Within TPSS, Al4CuNiW2 (No. 123) (+1.6% equibiaxial strain in (001)) is found to have a density of states within about 0.2 eV of the Fermi level of 0.672 states/eV per atom.

WZrC2 (No. 25) (-1% uniaxial strain parallel to [001]) was studied in r2SCAN, where its density of states within about 0.2 eV of the Fermi level equals 0.686 states/eV per atom, its mean Fermi velocity equals 3.095 10⁵ m/s, its energy relative to the unstrained cell equals 1.492 meV/atom and its uniaxial stress, positive in tension equals -4.071 GPa.

NbTiC2 (No. 166) was studied in PBE, where its density of states within about 0.2 eV of the Fermi level equals 0.323 states/eV per atom and its mean Fermi velocity equals 6.099 10⁵ m/s.

WZrSe4 (No. 123) was studied in PBE, where its density of states within about 0.2 eV of the Fermi level equals 0.936 states/eV per atom.

MoCrN2 (No. 164) was studied in revPBE, where its density of states within about 0.2 eV of the Fermi level equals 0.693 states/eV per atom and its mean Fermi velocity equals 4.309 10⁵ m/s.

Within PBE+D3(BJ), V2SSe3 (P3m1) (on the lattice of Nb2SSe3) is found to have a density of states within about 0.2 eV of the Fermi level of 0.442 states/eV per atom, a spin polarisation near the Fermi level of -56.30 % and a largest spin moment on one atom of 0.890 μB.

Within r2SCAN, tetratantalum hafnium pentacarbide (No. 71) (-0.5% uniaxial strain parallel to [001]) is found to have a density of states within about 0.2 eV of the Fermi level of 0.248 states/eV per atom, an energy relative to the unstrained cell of 0.467 meV/atom and a uniaxial stress, positive in tension of -2.650 GPa.

Y2VAs2O2 (P-6m2) (at 2.5 GPa) was studied in optB88-vdW, where its density of states within about 0.2 eV of the Fermi level equals 0.449 states/eV per atom, its spin polarisation near the Fermi level equals 55.20 % and its largest spin moment on one atom equals 1.586 μB.

Within LDA, Mo4AlCP2 (P-3m1) is found to have a density of states within about 0.2 eV of the Fermi level of 0.796 states/eV per atom.

IrRuGeSi (No. 99) (-1% equibiaxial strain in (001)) was studied in LDA, where its density of states within about 0.2 eV of the Fermi level equals 0.417 states/eV per atom and its mean Fermi velocity equals 5.661 10⁵ m/s.

Within PBEsol, Ba2CaOsO6 (Fm-3m) (-1% biaxial strain in the (111) plane) (remark: not the ground state) is found to have a density of states within about 0.2 eV of the Fermi level of 0.523 states/eV per atom, a spin polarisation near the Fermi level of 60.48 %, a largest spin moment on one atom of 1.049 μB, an energy relative to the unstrained cell of 1.936 meV/atom and a mean in-plane stress, positive in tension of -1.950 GPa.

AlCuAg (No. 156) ([0001] axis strained by +2.4%, remaining dimensions unchanged) was studied in PBE, where its density of states within about 0.2 eV of the Fermi level equals 0.308 states/eV per atom and its mean Fermi velocity equals 9.345 10⁵ m/s.

An isolated sheet of ZrTiPTe2 (+4.8% in-plane uniaxial strain perpendicular to the shortest lattice vector, other dimensions fixed) was studied in PBEsol, where its density of states within about 0.2 eV of the Fermi level equals 0.443 states/eV per atom, its energy relative to the unstrained cell equals 17.76 meV/atom and its uniaxial stress, positive in tension equals 5.264 N/m.

Within r2SCAN, Zr2CSn MAX phase (P63/mmc) (-0.75% biaxial strain in the (0001) plane) is found to have a density of states within about 0.2 eV of the Fermi level of 0.390 states/eV per atom, an energy relative to the unstrained cell of 1.659 meV/atom and a mean in-plane stress, positive in tension of -1.825 GPa.

In4Au (No. 139) was studied in r2SCAN, where its density of states within about 0.2 eV of the Fermi level equals 0.391 states/eV per atom.

niobium (+1% equibiaxial strain in (001)) was studied in PBEsol, where its density of states within about 0.2 eV of the Fermi level equals 1.501 states/eV per atom, its mean Fermi velocity equals 5.623 10⁵ m/s, its energy relative to the unstrained cell equals 2.130 meV/atom and its mean in-plane stress, positive in tension equals 2.427 GPa.